DFT results

When interstitial Na in MgZnS2 in P-4m2 is calculated with r²SCAN, against HSE06's band edges, the donor CTL below the CB minimum is 0.25 eV, the acceptor transition level relative to the valence band maximum is 3.56 eV and the min(ET − EV, EC − ET) for the deepest defect level is 0.25 eV.
When the As_S defect in AgHg₂BS₄ in Pmn2₁, orthorhombic is calculated with r²SCAN, against HSE06's band edges, the donor CTL below the CB minimum is 0.88 eV, the acceptor transition level relative to the valence band maximum is 0.80 eV and the min(ET − EV, EC − ET) for the deepest defect level is 0.80 eV.
When the Pᵢ defect in magnesium tantalum nitride MgTa₂N₄ in Cmcm, orthorhombic is calculated with a hydrogen-like model (on r²SCAN's band mass) (remark: a hydrogen-like estimate), the donor CTL below the CB minimum is 0.00 eV and the min(ET − EV, EC − ET) for the deepest defect level is 0.03 eV.
We ran r²SCAN, against HSE06's band edges on interstitial S in Ag2GeO3 in P212121 and found that its donor CTL below the CB minimum is 0.65 eV and its min(ET − EV, EC − ET) for the deepest defect level is 0.65 eV.
When the Mgᵢ defect in chalcopyrite CdSnSb₂ is calculated with a hydrogen-like model (on r²SCAN+rVV10's band mass) (remark: a hydrogen-like estimate), the donor CTL below the CB minimum is 0.00 eV and the min(ET − EV, EC − ET) for the deepest defect level is 0.01 eV.
We ran r²SCAN, against HSE06's band edges on the Sn_Nb defect in niobium tungsten oxide Nb₁₂WO₃₃ in C2, monoclinic and found that its donor CTL below the CB minimum is 2.19 eV, its acceptor transition level relative to the valence band maximum is 1.25 eV, its min(ET − EV, EC − ET) for the deepest defect level is 1.25 eV, its defect PL peak position is 1.00 eV and its classical capture barrier is 0.19 eV.
When the Te_I defect in AcH₂I in P3̄m1, trigonal is calculated with r²SCAN+rVV10, against HSE06's band edges, the donor CTL below the CB minimum is 1.97 eV, the acceptor transition level relative to the valence band maximum is 1.54 eV and the min(ET − EV, EC − ET) for the deepest defect level is 1.54 eV.